First-principles data

A neutral Er monovacancy in ErCo3Si2 (Imma) (in the erbium-rich limit) was studied in r²SCAN, where its formation energy equals 4.8 eV.

Within r²SCAN, a neutral Sr vacancy in orthorhombic SrSnO3 (Pnma) (Sr-rich) is found to have a formation energy of 10.2 eV.

A neutral Fe monovacancy in FePd2Se2 (Ibam) (in the iron-rich limit) was studied in r²SCAN, where its formation energy equals 0.6 eV.

Within r²SCAN, a neutral Ru vacancy in Y4RuCu3 (P4/mmm) (Ru-rich) is found to have a formation energy of 1.1 eV.

Within r²SCAN, a neutral Al vacancy in beta1-Cu3Al (Fm-3m) (Al-rich) is found to have a formation energy of 1.2 eV.

A neutral O vacancy in Cu3NiO(PO4)2 (P21/c) (site 4e at 0.32 0.06 0.42, O-rich) was studied in r2SCAN+U, where its formation energy equals 3.1 eV.

Within r²SCAN, a neutral B monovacancy in Ir5ZnIn2B2 (P4/mbm) (in the boron-rich limit) is found to have a formation energy of 0.1 eV.

A neutral In monovacancy in Pt2In3 (P-3m1) (lattice site 1a (0 0 0), μ_In at the In-rich limit) was studied in r²SCAN, where its formation energy equals 1.5 eV.

Within r2SCAN+rVV10, a neutral Se monovacancy in β-SnSe (in the selenium-rich limit) (remark: Another defect let the crystal relax to a form that is 6 meV per atom lower, so the crystal is unstable at 0 K, and these numbers are for the undistorted form) is found to have a formation energy of 2.4 eV.

A neutral Ta monovacancy in Ta2Te (P4/nmm) (2c position, (x, y, z) = (0.25, 0.25, 0.79), tantalum-rich environment) was studied in r2SCAN+rVV10, where its formation energy equals 1.3 eV.

Within r²SCAN, a neutral Cu monovacancy in CuZnTi(PO4)3 (R3c) (in the copper-rich limit) (remark: ends as Zn on Cu's site beside a vacancy of Zn) is found to have a formation energy of 5.0 eV.

Within r2SCAN+U, a neutral O monovacancy in delafossite CoPdO2 (in the oxygen-rich limit) is found to have a formation energy of 4.2 eV.